## (101) face of α-cristobalite (SiO2) bearing 4.9 single silanols (≡Si–OH) per square nanometre, reaction O-SiH(OH)2* + H2O → O-Si(OH)3* + H2 (co-reactant's ligand exchange; following O-H* + SiH(NMe2)3 → O-SiH(NMe2)2* + HNMe2 and then O-SiH(NMe2)2* + H2O → O-SiH(NMe2)(OH)* + HNMe2 and then O-SiH(NMe2)(OH)* + H2O → O-SiH(OH)2* + HNMe2; the grafted Si is bonded to one O of the surface), cell area 1.63 nm²
HSE06-D3(BJ)//r2SCAN+rVV10 with a ωB97M-V cluster correction results
remark: not checked against measurements
ΔE_ads of the pre-reaction complex (negative when bound): -0.74 eV
overall reaction energy ΔE (isolated reactants → isolated products): -0.84 eV
energy of the adsorbed products relative to the separated reactants, prior to desorption: -0.95 eV
energy change on desorption of the product molecule (adsorbed → gas): 0.11 eV